Simulation summary

SnGe3Si12 (space group Cm)
functional: PET-MAD-S 1.6 (machine-learned potential)
shear modulus (Hill average): 49.38 GPa
Young's modulus (Hill average): 122.8 GPa
Poisson's ratio (Hill average): 0.243
Vickers hardness (empirical estimate): 7.456 GPa
longitudinal speed of sound in a polycrystal: 6.675 km/s
transverse speed of sound in a polycrystal: 3.889 km/s

NiAs-type MnSb, under biaxial strain of +2% in the (0001) plane, other dimensions fixed
functional: PBE
mean distance to the nearest neighbour: 2.787 Å
shortest distance from Mn to its first shell of neighbours: 2.787 Å
longest distance from Mn to its first shell of neighbours: 2.800 Å

BiTaSe4, sheet, +1% uniaxial strain in its plane, at right angles to a shortest lattice vector
functional: optB88-vdW
density of states within about 0.2 eV of the Fermi level: 0.281 states/eV per atom
energy relative to the unstrained cell: 0.747 meV/atom
uniaxial stress, positive in tension: 0.561 N/m

WTiCGe (space group R3m)
functional: PET-MAD-S 1.6 (machine-learned potential)
volume: 13.4 Å³/atom